{"compound": "tetragonal La2Ag3Zn4In", "space_group": "P-4m2, tetragonal", "system": "neutral lanthanum-on-silver antisite defect (LaAg) (4-fold site), supercell size: 30 atoms", "method": "PBEsol", "D(E) averaged from about 0.4 eV below to about 0.4 eV above E_F [states/eV per atom]": 0.661}
{"compound": "(110)-oriented cubic Ra2CaWO6 surface", "space_group": "Fm-3m, cubic", "system": "t_film = 9.0 Å", "method": "HSE06", "theoretical bandgap energy [eV]": 3.55}
{"compound": "orthorhombic Zr3N2", "space_group": "Immm, orthorhombic", "method": "PET-OMAD-S (machine-learned potential)", "lowest q = 0 optical phonon frequency ν_opt (minus sign if imaginary) [cm⁻¹]": 165.8}
{"compound": "triclinic ordered Hg0.25Zn0.75S0.25Se0.75", "space_group": "P1, triclinic", "system": "neutral selenium interstitial (Se_{i}), supercell size: 32 atoms", "method": "HSE06", "theoretical widest band gap in the vicinity of the Fermi level [eV]": 1.482, "theoretical gap between the highest occupied and lowest unoccupied levels [eV]": 1.482}